Crystal; Case; Method; Remark; Quadrupole coupling C_Q of ⁷¹Ga [MHz]
amorphous In-Ga-Zn oxide (In:Ga:Zn = 1:3:2); Ga atom (bonded to 4 O at 1.82 to 1.86 Å), defect-free, quenched sample 1; HSE06 on r2SCAN geometries; "such values missed their lab check; a learned potential made the glass"; 11.7